ordered GeSTe0.75Se0.25, two-dimensional crystal by LDA -> mean nearest-neighbour distance 2.504 angstrom, thickness between the outermost atoms 3.276 angstrom, cell length a 6.977 angstrom, average distance d_avg from Se to the 3 nearest atoms 2.507 angstrom, average distance d_avg from Te to the 3 nearest atoms 2.819 angstrom